DFT results

Substitutional Sb on the Te site (next to 6 Ge) in Ge2Sc2Te5 (P-3m1) (site fraction 1/20) was studied in r²SCAN+rVV10, where its unit-cell parameter a equals 4.149 angstrom, its c equals 17.12 angstrom, its mean dopant–neighbour distance over the 6 closest atoms equals 2.860 angstrom and its lattice volume change on a per-atom basis equals -0.838 %.
As2Ga4In2PSb3 (Pm) was studied in SevenNet-l3i5 (machine-learned potential), where its bulk modulus B0 equals 46 GPa.